{"formula": "vacuum-separated Hf0.5Zr0.5O2 (-111) slab containing 6 cation layers and constructed from the monoclinic structure (space group P21/c)", "case": "Hf–Zr alternating planes, no adsorbates, 1 Mg_Hf + 1 V_O / 44 Å², dopants in the outermost cation layer", "xc": "r²SCAN+rVV10", "remark": "this method missed its lab check", "dopant segregation energy referenced to the mid-film site, negative when segregation is favored [eV per Mg]": -1.786}